Calculated properties

When TiScN (#156) (in the ScZrN lattice) is calculated with r2SCAN-L, the mean density of states in a window of roughly ±0.2 eV centred on EF is 0.875 states/eV per atom and the average Fermi velocity is 2.310 10⁵ m/s.